With DFT (r2SCAN), we obtain for a Zn atom (bonded to 4 O; 2.98 Å from the defect) at an O vacancy holding two H (charge +2; as one H on metal and a hydroxyl; the missing O was bonded to 2 Ga and 1 Zn; nearest metals Ga at 1.8 Å, Ga at 1.9 Å, Zn at 3.2 Å, Ga at 3.4 Å and Ga at 3.5 Å) in amorphous ternary oxide containing gallium and zinc in a mole ratio of 2 to 1 (remark: not checked against measurements; a learned potential made the glass; without the cell's charged background, about 0.2 eV higher per unit of positive charge; with the core hole its sign may differ) a Zn 1s BE shift (initial state only) vs. mean Zn BE of the defect-free film of 0.10 eV and a ΔEB(Zn 1s, initial state) with respect to the same site in the defect-free cell of 0.13 eV. Calculations on a Zn atom (bonded to 5 O; to 6 O without the defect; 2.72 Å from the defect) at an O vacancy (charge 0; the missing O was bonded to 2 In and 2 Zn; nearest metals In at 1.6 Å, In at 1.9 Å, Zn at 2.3 Å, Zn at 2.7 Å and Zn at 2.9 Å) in In-Ga-Zn oxide (amorphous, 5:1:6 metal atomic ratio) with DFT (r2SCAN) (remark: not checked against measurements; a learned potential made the glass; with the core hole its sign may differ) yield a Zn 1s BE shift (initial state only) vs. mean Zn BE of the defect-free film of 0.02 eV and a ΔEB(Zn 1s, initial state) with respect to the same site in the defect-free cell of 0.27 eV. With DFT (r2SCAN), we obtain for a Zn atom (neighbours O at 1.97, 1.98, 2.03 and 2.04 Å; nearest metal Zn at 3.03 Å) in amorphous In-Zn oxide (In:Zn = 2:1) (defect-free, quenched sample 7) (remark: not checked against measurements; a learned potential made the glass) a Zn 1s BE shift (initial state only) vs. mean Zn BE of the defect-free film of -0.03 eV. Calculations on a Zn atom (bonded to 4 O; to 5 O without the defect; 2.50 Å from the defect) at an O vacancy (charge 0; the missing O was bonded to 1 In, 1 Ga and 2 Zn; nearest metals In at 1.5 Å, Zn at 1.8 Å, Ga at 2.0 Å, Zn at 2.5 Å and Ga at 3.6 Å) in In-Ga-Zn oxide (amorphous, 1:3:2 metal atomic ratio) with DFT (r2SCAN) (remark: not checked against measurements; a learned potential made the glass; with the core hole its sign may differ) yield a Zn 1s BE shift (initial state only) vs. mean Zn BE of the defect-free film of 0.25 eV and a ΔEB(Zn 1s, initial state) with respect to the same site in the defect-free cell of 0.44 eV.